[hybrid DFT (HSE06)] GaAlNiIr₂Zr₃Mg in #6 (remark: doubtful: it includes the strain energy of another functional's geometry): energy of mixing from MgZr3Ir2NiAl2 and MgZr3Ir2NiGa2 in the Amm2 structure = -3.765 meV/atom
[PET-OMat-S (machine-learned potential)] W₃TaSi₈ in #12, (001) facet, 7.9 Å thin film: surface energy = 2.16 J/m2
[DFT (r2SCAN)] GaNi₂O₄ in #141, Co-on-Ni substitution, substituted fraction x = 1/8 (remark: doubtful): substitution energy = -0.79 eV
[hybrid DFT (HSE06)] gallium niobate (GaNbO₄) in #109, (110) facet, 4.6 Å thin film: ionization potential = 9.04 eV
[DFT (r2SCAN)] stannite HgCu₂SiTe₄ in #121, W-on-Hg substitution, substituted fraction x = 1/4: lattice constant a = 6.134 Å, lattice constant c = 11.83 Å, mean distance from the doped site to its 4 nearest neighbours = 2.630 Å, change in volume per atom = -0.666 %
[rMS-RPBEl] Ru₃Nb in #194, (0001) facet, 4.3 Å thin film (remark: doubtful: it includes the strain energy of another functional's geometry): surface energy = 2.33 J/m2
[DFT (r2SCAN)] RuCr₈ in #139, (110) facet, 12.1 Å thin film: surface energy = 3.74 J/m2
[hybrid DFT (HSE06)] Nb₂TaO₆ in #136, (001) facet, 4.4 Å thin film: work function = 2.79 eV
[DFT (r2SCAN)] Ti₄CO₅ in #2, neutral O-site vacancy (site 3 of 3), 30-atom cell, μi = μi(pure element): formation energy = 5.54 eV
[DFT (r2SCAN)] ScGeNbO₆ in #102, neutral Ge-on-Nb antisite, 36-atom simulation cell: mean outward shift of the defect site's first shell of neighbours = -0.060 Å, largest shift of a host atom = 0.092 Å
[hybrid DFT (HSE06)] GaBiO₃ in #62, (100) facet, 8.4 Å thin film: surface energy = 0.67 J/m2
[hybrid DFT (HSE06)] Al₂PdPt₂Zr₃Mg in #38, (010) facet, 18.6 Å thin film (remark: doubtful: it includes the strain energy of another functional's geometry): surface energy = 2.20 J/m2